Calculations on triclinic Li$_{3}$Cu(SO$_{4}$)$_{2}$·2H$_{2}$O (space group P1, no. 1) with DFT-r2SCAN yield a calculated VBM–CBM gap of 2.7 eV.

With DFT-HSE06, we obtain for K2BaSiTe4 (space group P-421c) a calculated VBM–CBM gap of 1.9 eV.

Calculations on MnP-type platinum monogermanide (space group Pnma, no. 62) with r2SCAN+rVV10 yield a calculated VBM–CBM gap of 0.0 eV. In the lab, it shows a band gap of 0 eV (B31, a metal, no gap).

With DD-r2SCANH, we obtain for BeAl2Si34C36 (space group Cm) a calculated VBM–CBM gap of 3.1 eV.

Calculations on K7CuTa8O24 (space group P4mm) with r2SCAN+U yield a calculated VBM–CBM gap of 1.8 eV.

Calculations on YRu2Si2 (space group I4/mmm) with DFT-r2SCAN yield a calculated VBM–CBM gap of 0.0 eV.

With DFT-HSE06, we obtain for rhombohedral LiSbO$_{3}$ (lithium antimonate) (space group R$\bar{3}$, no. 148) a calculated VBM–CBM gap of 4.6 eV.

Calculations on tetragonal ZnSrSbF (space group P4/nmm, no. 129) with DFT-HSE06 yield a calculated VBM–CBM gap of 0.6 eV.

Calculations on monoclinic LuNaI$_{4}$ (space group P2/c, no. 13) with DFT-HSE06 yield a calculated VBM–CBM gap of 4.2 eV.

Calculations on orthorhombic AlWSi (space group Fdd2, no. 43) with DFT-r2SCAN yield a calculated VBM–CBM gap of 0.0 eV.

Calculations on KCu2SiS4 (space group Pbcm) with DFT-HSE06 yield a calculated VBM–CBM gap of 1.0 eV.

Calculations on MoO3-II (space group P21/m) with DFT-HSE06 yield a calculated VBM–CBM gap of 3.2 eV. Measurements on MoO3 (Pnma) find a band gap of 2.9 eV (direct).